Sc3Tl (Pm-3m)
functional: r2SCAN meta-GGA
shear modulus μ: 42.3 GPa
E: 105 GPa

TlLaSe2 (R-3m)
functional: r2SCAN+rVV10
shear modulus μ: 22 GPa
E: 55 GPa

Na3BS3 (P-1)
functional: DFT (PBE)
shear modulus μ: 11.3 GPa
E: 29 GPa

V4MoC5 (P-6m2)
functional: DFT (PBE)
shear modulus μ: 232 GPa
E: 557 GPa